Simulation summary

formula, space group, case, method, remark, E_f [eV/atom]
Mn2AlIn, P4/mmm, -, LDA, doubtful: it includes the strain energy of another functional's geometry, 0.1
rhombohedral Cu3Ni3C2, No. 148, 2 + 2 superlattice, PET-OMat-S (machine-learned potential), -, 0.3
SrIrO3, Cmcm, -, SevenNet-l3i5 (machine-learned potential), -, -1.6
Ti2Pt3, Cmcm, -, r2SCAN-L, doubtful: it includes the strain energy of another functional's geometry, -0.9
TiVMo2Se4Te4, P3m1, 1 + 1 superlattice, r2SCAN+rVV10, -, -0.6
orthorhombic CuNiAlB2, No. 65, 1 + 1 superlattice, r²SCAN, -, 0.0
rhombohedral Ba2PtCu, No. 160, -, PET-OMat-S (machine-learned potential), -, -0.4
hexagonal NpGa2, No. 191, -, r2SCAN-L, doubtful: it includes the strain energy of another functional's geometry, -0.3
orthorhombic Ag2AlGaS4, No. 17, 2 + 2 superlattice, r²SCAN, -, -0.8
monoclinic CaScCuSe3, No. 11, -, SG4, doubtful: it includes the strain energy of another functional's geometry, -1.4
Co4NiAg, Amm2, -, GGA-PBEsol, -, 0.2
tetragonal Nb2Fe, No. 140, -, MS-PBEl, doubtful: it includes the strain energy of another functional's geometry, 0.0